HfLi2MgN4Zr in P3m1, V(N)^×, nitrogen chemical potential at its upper limit / r2SCAN / formation energy: 1.97 eV
K4O14Ti7 in P21 / r2SCAN (remark: the magnetic order is undecided) / net magnetic moment: 0.00 μB/atom
BaO6PbZr2 in R3 / r2SCAN / formation energy: -3.15 eV/atom
CaGaGeO6Y (011) in Pm / r²SCAN+rVV10 / surface energy: 1.75 J/m2